Calculated properties

We ran HSE06 on r2SCAN geometries on an O atom (bonded to 1 In and 3 Zn; 3.33 Å from the defect) at an O vacancy (charge 0; the missing O was bonded to 4 Zn; nearest metals Zn at 1.4 Å, Zn at 1.6 Å, Zn at 1.7 Å, Zn at 2.3 Å and Zn at 3.1 Å) in amorphous oxide of In and Zn in the atomic ratio 1:2 (remark: such values missed their lab check; a learned potential made the glass) and found that its C_Q(¹⁷O) is -1.61 MHz. When the etch step (*Si)GeF3 + HF(g) + H2O(g) → *SiH + GeF4(g) + H2O(g) (HF breaking the last Ge-Si back bond, with H2O as the proton's relay; once the site has reacted with 2 HF) on H-terminated Si$_{0.5}$Ge$_{0.5}$(100)-(2×1) with one H per dimer atom (initial d(Ge-F) = 1.73, 1.75, 1.75 Å and d(Ge-Si) = 2.39 Å at the reacting Ge, 2.39 Å bond broken, cell area 1.22 nm²) is calculated with r2SCAN+rVV10 (remark: one random arrangement of the alloy), the zero-point vibrational energy (ZPVE) correction to the barrier height from the adsorbed state is -0.10 eV, the zero-point energy difference, transition state minus isolated reactants is 0.07 eV and the zero-point energy correction to the co-adsorption energy of the two reactant molecules is 0.17 eV. We ran B2GP-PLYP-D3(BJ)//ωB97X-D3(BJ) on the gas-phase dissociation CoFCl(tmeda) → CoCl(tmeda) + F (tmeda: tetramethylethylenediamine) (remark: not checked against measurements) and found that its bond dissociation energy at 0 K is 4.89 eV. We ran r²SCAN on an O atom (bonded to 2 In and 1 Ga; 2.77 Å from the defect) at interstitial H (charge +1; as a hydroxyl; nearest metals In at 2.6 Å, Zn at 2.7 Å, In at 2.7 Å, Ga at 2.7 Å and In at 3.0 Å) in amorphous mixed oxide of indium, gallium and zinc in the atomic proportions 2:1:2 (remark: not checked against measurements; a learned potential made the glass; without the cell's charged background, about 0.2 eV higher per unit of positive charge; with the core hole its sign may differ) and found that its initial-state O 1s core-level shift (CLS) from the mean O binding energy in the defect-free film is -0.16 eV and its O 1s binding energy shift in the initial-state approximation, relative to the same atom without the defect is 0.09 eV.